PBE0-D3(BJ)//ωB97X-D3(BJ) predicts that gas-phase ligand exchange between ZrF<sub>4</sub> and SiH(CH<sub>3</sub>)<sub>3</sub> to form ZrHF<sub>3</sub> and SiF(CH<sub>3</sub>)<sub>3</sub> (remark: not checked against measurements) has a reaction enthalpy at 298 K of 69.0 kJ/mol.
r²SCAN-D4//ωB97X-D3(BJ) gives the gas-phase protolysis Ir(acac)3 + CH3OH → Ir(CH3O)(acac)2 + Hacac (Hacac: acetylacetone (enol), acac: acetylacetonate) (remark: the same calculation in ωB97M-V missed its lab check on transition metals' reaction enthalpies) a reaction enthalpy at 298 K of 160.4 kJ/mol.
CCSD(T)//ωB97X-D3(BJ) gives the gas-phase ligand exchange WO2Cl2 + In(CH3)3 → WO2(CH3)Cl + In(CH3)2Cl (remark: not checked against measurements) a reaction enthalpy at 298 K of -42.5 kJ/mol.
PBE0-D3(BJ)//ωB97X-D3(BJ) predicts that gas-phase ligand exchange between SiH(CH<sub>3</sub>)<sub>3</sub> and GeH<sub>4</sub> to form SiH<sub>2</sub>(CH<sub>3</sub>)<sub>2</sub> and GeH<sub>3</sub>CH<sub>3</sub> (remark: not checked against measurements) has a reaction enthalpy at 298 K of 17.7 kJ/mol.
ωB97M-V//ωB97X-D3(BJ) gives gas-phase ligand exchange between TaH(CH<sub>3</sub>O)<sub>4</sub> and SiH<sub>4</sub> to form TaH<sub>2</sub>(CH<sub>3</sub>O)<sub>3</sub> and SiH<sub>3</sub>OCH<sub>3</sub> (remark: not checked against measurements) a reaction enthalpy at 298 K of 64.3 kJ/mol, a Gibbs energy of reaction at 100 °C and 1 bar of 49.8 kJ/mol, a Gibbs energy of reaction at 200 °C and 1 bar of 45.6 kJ/mol, a Gibbs energy of reaction at 300 °C and 1 bar of 41.3 kJ/mol and a Gibbs energy of reaction at 400 °C and 1 bar of 37.0 kJ/mol.
PW6B95-D3(BJ)//ωB97X-D3(BJ) predicts that the gas-phase ligand exchange Co(Me-amd)2 + AlCl3 → Co(Me-amd)Cl + Al(Me-amd)Cl2 (Me-amd: N,N'-dimethylacetamidinate) (remark: not checked against measurements) has a reaction enthalpy at 298 K of -108.7 kJ/mol.
PBE0-D3(BJ)//ωB97X-D3(BJ) predicts that the gas-phase proton-transfer reaction SiHCl<sub>3</sub> + CH<sub>3</sub>CH<sub>2</sub>OH → SiHCl<sub>2</sub>OCH<sub>2</sub>CH<sub>3</sub> + HCl has a reaction enthalpy at 298 K of -22.3 kJ/mol.
ωB97M-V//ωB97X-D3(BJ) gives the gas-phase protolysis Rh(acac)(cod) + HN(CH3)2 → Rh(N(CH3)2)(cod) + Hacac (Hacac: acetylacetone (enol), acac: acetylacetonate, cod: 1,5-cyclooctadiene) (remark: this method missed its lab check on transition metals' reaction enthalpies) a reaction enthalpy at 298 K of 161.0 kJ/mol, a Gibbs energy of reaction at 100 °C and 1 bar of 151.8 kJ/mol, a Gibbs energy of reaction at 200 °C and 1 bar of 149.2 kJ/mol, a Gibbs energy of reaction at 300 °C and 1 bar of 146.6 kJ/mol and a Gibbs energy of reaction at 400 °C and 1 bar of 143.8 kJ/mol.
PBE0-D3(BJ)//ωB97X-D3(BJ) gives the gas-phase ligand exchange NbH3Cp2 + Zn(C2H5)2 → NbH2(C2H5)Cp2 + ZnH(C2H5) (remark: not checked against measurements) a reaction enthalpy at 298 K of 50.2 kJ/mol.
PW6B95-D3(BJ)//ωB97X-D3(BJ) predicts that the gas-phase protolysis Rh(EtCp)(CO)2 + N2H4 → Rh(NH2NH)(CO)2 + EtCpH (EtCpH: 1-ethylcyclopentadiene) (remark: the same calculation in ωB97M-V missed its lab check on transition metals' reaction enthalpies) has a reaction enthalpy at 298 K of 93.8 kJ/mol.
CCSD(T)//ωB97X-D3(BJ) predicts that the gas-phase protolysis MoO2BrI + HI → MoO2I2 + HBr (remark: the same calculation in ωB97M-V missed its lab check on transition metals' reaction enthalpies) has a reaction enthalpy at 298 K of 0.2 kJ/mol.
ωB97M-V//ωB97X-D3(BJ) predicts that the silyl-transfer reaction Ti(CH<sub>3</sub>)Cl<sub>3</sub> + SiHCl<sub>3</sub> → Ti(SiCl<sub>3</sub>)(CH<sub>3</sub>)Cl<sub>2</sub> + HCl in the gas phase (remark: not checked against measurements) has a reaction enthalpy at 298 K of 171.5 kJ/mol, a Gibbs energy of reaction at 100 °C and 1 bar of 173.5 kJ/mol, a Gibbs energy of reaction at 200 °C and 1 bar of 175.7 kJ/mol, a Gibbs energy of reaction at 300 °C and 1 bar of 178.0 kJ/mol and a Gibbs energy of reaction at 400 °C and 1 bar of 180.4 kJ/mol.
r²SCAN-D4//ωB97X-D3(BJ) predicts that Co(acac)2(g) + NH<sub>2</sub>(g) → Co(CH<sub>3</sub>C(O)CHC(CH<sub>2</sub>)O)(acac)(g) + NH<sub>3</sub>(g) (acac: acetylacetonate) (remark: the same calculation in ωB97M-V missed its lab check on transition metals' reaction enthalpies) has a reaction enthalpy at 298 K of -63.0 kJ/mol.
r²SCAN-D4//ωB97X-D3(BJ) gives the gas-phase protolysis Rh(MeCp)(chd) + CH3CH2OH → Rh(CH3CH2O)(chd) + MeCpH (MeCpH: 1-methylcyclopentadiene, chd: 1,3-cyclohexadiene) (remark: the same calculation in ωB97M-V missed its lab check on transition metals' reaction enthalpies) a reaction enthalpy at 298 K of 153.4 kJ/mol.
CCSD(T)//ωB97X-D3(BJ) gives the gas-phase abstraction pathway from In(CH<sub>3</sub>)<sub>3</sub> + CF<sub>3</sub> to In(CH<sub>2</sub>)(CH<sub>3</sub>)<sub>2</sub> + CHF<sub>3</sub> a reaction enthalpy at 298 K of -29.5 kJ/mol.
PW6B95-D3(BJ)//ωB97X-D3(BJ) gives the abstraction reaction Cl + Cu(Me-amd) → HCl + Cu(CH<sub>3</sub>NC(CH<sub>3</sub>)NCH<sub>2</sub>) (gas phase) (Me-amd: N,N'-dimethylacetamidinate) (remark: the same calculation in ωB97M-V missed its lab check on transition metals' reaction enthalpies) a reaction enthalpy at 298 K of -107.8 kJ/mol.
PBE0-D3(BJ)//ωB97X-D3(BJ) predicts that ligand exchange between Ga(C<sub>2</sub>H<sub>5</sub>)<sub>3</sub> and SiH<sub>3</sub>N(CH<sub>3</sub>)<sub>2</sub> to give Ga(N(CH<sub>3</sub>)<sub>2</sub>)(C<sub>2</sub>H<sub>5</sub>)<sub>2</sub> and SiH<sub>3</sub>CH<sub>2</sub>CH<sub>3</sub> in the gas phase (remark: not checked against measurements) has a reaction enthalpy at 298 K of -19.8 kJ/mol.
PBE0-D3(BJ)//ωB97X-D3(BJ) predicts that the gas-phase oxidative addition MoCl4 + SiHCl3 → MoH(SiCl3)Cl4 (remark: the same calculation in ωB97M-V missed its lab check on transition metals' reaction enthalpies) has a reaction enthalpy at 298 K of 125.8 kJ/mol.
PW6B95-D3(BJ)//ωB97X-D3(BJ) gives the gas-phase metathesis Ti(CH<sub>3</sub>)Cl<sub>3</sub> + Al(N(CH<sub>3</sub>)<sub>2</sub>)3 → Ti(N(CH<sub>3</sub>)<sub>2</sub>)(CH<sub>3</sub>)Cl<sub>2</sub> + Al(N(CH<sub>3</sub>)<sub>2</sub>)2Cl (remark: not checked against measurements) a reaction enthalpy at 298 K of -32.6 kJ/mol.
optB88-vdW//PBE0-D3(BJ) gives the gas-phase reaction Zn(C2H5)2 → ZnH(C2H5) + C2H4 (remark: the same calculation in ωB97M-V missed its lab check) a reaction enthalpy at 298 K of 94.5 kJ/mol.
PW6B95-D3(BJ)//ωB97X-D3(BJ) gives the gas-phase protolysis Hf(N(CH3)2)3Cp + HCl → Hf(N(CH3)2)2CpCl + HN(CH3)2 (remark: the same calculation in ωB97M-V missed its lab check on transition metals' reaction enthalpies) a reaction enthalpy at 298 K of -117.6 kJ/mol.
r²SCAN-D4//ωB97X-D3(BJ) gives the gas-phase insertion of Cu(acac) into H<sub>2</sub>O to form CuH(acac)(OH) (acac: acetylacetonate) (remark: the same calculation in ωB97M-V missed its lab check on transition metals' reaction enthalpies; a species has a lower, rearranged form) a reaction enthalpy at 298 K of 19.3 kJ/mol.
ωB97M-V//ωB97X-D3(BJ) predicts that the gas-phase ligand exchange SiH3N(CH3)2 + Si(CH3)3(N(CH3)2) → SiH2(N(CH3)2)2 + SiH(CH3)3 (remark: not checked against measurements) has a reaction enthalpy at 298 K of -12.6 kJ/mol, a Gibbs energy of reaction at 100 °C and 1 bar of -7.3 kJ/mol, a Gibbs energy of reaction at 200 °C and 1 bar of -5.5 kJ/mol, a Gibbs energy of reaction at 300 °C and 1 bar of -3.6 kJ/mol and a Gibbs energy of reaction at 400 °C and 1 bar of -1.7 kJ/mol.
CCSD(T)//ωB97X-D3(BJ) predicts that RhCp(CO)2 + PH<sub>3</sub> → Rh(PH<sub>2</sub>)(CO)<sub>2</sub> + CpH (gas phase) (remark: the same calculation in ωB97M-V missed its lab check on transition metals' reaction enthalpies) has a reaction enthalpy at 298 K of 151.9 kJ/mol.
PBE0-D3(BJ)//ωB97X-D3(BJ) predicts that the oxidative addition reaction Ru(CO)<sub>4</sub> + HBr → RuHBr(CO)<sub>4</sub> in the gas phase (remark: the same calculation in ωB97M-V missed its lab check on transition metals' reaction enthalpies) has a reaction enthalpy at 298 K of -150.6 kJ/mol.
CCSD(T)//ωB97X-D3(BJ) gives the gas-phase protolysis WH2Br3 + H2 → WH3Br2 + HBr (remark: the same calculation in ωB97M-V missed its lab check on transition metals' reaction enthalpies; strong spin-orbit coupling is left out) a reaction enthalpy at 298 K of 106.6 kJ/mol.
PBE0-D3(BJ)//ωB97X-D3(BJ) gives the gas-phase protolysis Pt(MeCp)(CH3)2(OH) + H2O → Pt(MeCp)(CH3)(OH)2 + CH4 (remark: the same calculation in ωB97M-V missed its lab check on transition metals' reaction enthalpies) a reaction enthalpy at 298 K of 29.1 kJ/mol.
ωB97M-V//ωB97X-D3(BJ) gives the gas-phase abstraction Rh(C2H4)2(acac) + NH2 → Rh(CH3C(O)CHC(CH2)O)(C2H4)2 + NH3 (acac: acetylacetonate) (remark: this method missed its lab check on transition metals' reaction enthalpies) a reaction enthalpy at 298 K of -51.3 kJ/mol, a Gibbs energy of reaction at 100 °C and 1 bar of -51.6 kJ/mol, a Gibbs energy of reaction at 200 °C and 1 bar of -52.0 kJ/mol, a Gibbs energy of reaction at 300 °C and 1 bar of -52.5 kJ/mol and a Gibbs energy of reaction at 400 °C and 1 bar of -53.0 kJ/mol.
PBE0-D3(BJ)//ωB97X-D3(BJ) gives the gas-phase proton-transfer reaction Ta(CH<sub>3</sub>)<sub>2</sub>(NH<sub>2</sub>)Cl<sub>2</sub> + NH<sub>3</sub> → Ta(CH<sub>3</sub>)(NH<sub>2</sub>)<sub>2</sub>Cl<sub>2</sub> + CH<sub>4</sub> (remark: the same calculation in ωB97M-V missed its lab check on transition metals' reaction enthalpies) a reaction enthalpy at 298 K of -102.1 kJ/mol.
r²SCAN-D4//ωB97X-D3(BJ) gives gas-phase ligand exchange between VCl<sub>4</sub> and Zn(C<sub>2</sub>H<sub>5</sub>)<sub>2</sub> to form V(C<sub>2</sub>H<sub>5</sub>)Cl<sub>3</sub> and Zn(C<sub>2</sub>H<sub>5</sub>)Cl (remark: not checked against measurements) a reaction enthalpy at 298 K of -45.5 kJ/mol.
PW6B95-D3(BJ)//ωB97X-D3(BJ) gives gas-phase ligand exchange between NiCl<sub>2</sub> and AlH(CH<sub>3</sub>)<sub>2</sub> to form NiHCl and Al(CH<sub>3</sub>)<sub>2</sub>Cl (remark: not checked against measurements) a reaction enthalpy at 298 K of -23.8 kJ/mol.
r²SCAN-D4//ωB97X-D3(BJ) gives the gas-phase protolysis Pt(CH3)2(CO)2 + HI → Pt(CH3)I(CO)2 + CH4 (remark: the same calculation in ωB97M-V missed its lab check on transition metals' reaction enthalpies) a reaction enthalpy at 298 K of -132.7 kJ/mol.